DFT results

Formula & System & Functional & Remark & log10 of the Cu(111)/SiOCH uptake rate ratio at 250 °C & log10 of the Cu(111)/SiOCH uptake rate ratio at 350 °C \\
\hline
bare Cu(111) versus methylated amorphous SiO2 (a model of SiOCH), with 2.8 Si-CH3 and 1.4 OH per nm² & initial uptake of (2,4-dimethylpentadienyl)(ethylcyclopentadienyl)ruthenium with no inhibitor, precursor at 10 Pa & transition-state theory on r2SCAN+rVV10 (no better than guessing on published processes) & this method missed its lab check on sticking probabilities; first steps on ideal surfaces, not a film's selectivity; one patch of a glass that a learned potential made; the slab may have a lower form; this approach missed its lab check on selectivity; uptake on Cu(111) may be too high; uptake on SiOCH may be too low & 7.9 & 6.2 \\